First-principles data

crystal & symmetry & system & theory & remark & energy of formation [eV] \\
\hline
In4GaBAs6 & P1 & neutral In vacancy (site 3 of 4), 36-atom cell, from the pure elements & r²SCAN+D4 & doubtful: it includes the strain energy of another functional's geometry & 3.17 \\
orthorhombic CsRbHgSn & Amm2, no. 38 & neutral Hg interstitial, 32-atom simulation cell, with respect to the elemental phases & HSE & doubtful: it includes the strain energy of another functional's geometry & 0.47 \\
Ti4GeC2Bi & P-6m2 & neutral Bi-on-Ti antisite (site 2 of 2), 32-atom cell, from the pure elements & vdW-DF3-opt2 & - & 5.74 \\
TiZnGa & P-6m2 & neutral Ga-on-Zn antisite, 36-atom cell, from the pure elements & SOGGA & doubtful: it includes the strain energy of another functional's geometry & -0.25 \\